hydroxylated α-Al2O3(0001), with 15.3 bridging OH per nm², reaction O-H* + (O)2AlMe* → (O)3Al* + CH4 (later ligand exchange; following O-H* + AlMe3 → O-AlMe2* + CH4 and then O-H* + O-AlMe2* → (O)2AlMe* + CH4; the grafted Al is bonded to one Al, two O and one OH of the surface), 1.37 nm² cell / r2SCAN+rVV10 / Al-O bond length of the newly formed bond in the product: 1.69 angstrom